DFT results

F at a subsurface interstitial site of the Si-terminated hexagonal-phase MoSi2(10-11) surface, the most weakly bound atom of an adsorbed layer of 5.6 F atoms/nm² (4 per cell), with the others left on the surface, most stable site up to 2.15 Å deep by rev-vdW-DF2 (remark: metastable, as a structure with a displaced host atom lies lower) → vibrational wavenumber of F in the frozen host (lowest of its three modes) 209 cm^-1, median of the three fluorine vibration frequencies in the rigid-lattice approximation 347 cm^-1, wavenumber ν̃ of the highest of three localised fluorine vibrations in a static lattice 526 cm^-1
an extra F atom in amorphous W64B20N16, in one cell, at the most stable site, with nearby atoms W 2.08, W 2.18, W 2.30 Å away by r2SCAN meta-GGA (remark: a most stable site has a host atom moved to another place, and a lower one may have been missed; a learned potential made the glass) → vibrational frequency ν_min of F (lowest of 3 modes, fixed host) 209 cm^-1, F local vibrational mode (LVM) frequency (middle of three, fixed host) 328 cm^-1, wavenumber of the highest of three localised fluorine modes in a rigid host 471 cm^-1
subsurface interstitial F under the Si/Ti-terminated Ti5Si3(0001) surface, 2.1 F atoms/nm², most stable site 2.15 to 4.3 Å deep by rev-vdW-DF2 → vibrational wavenumber of F in the frozen host (lowest of its three modes) 247 cm^-1, median of the three fluorine vibration frequencies in the rigid-lattice approximation 249 cm^-1, wavenumber ν̃ of the highest of three localised fluorine vibrations in a static lattice 256 cm^-1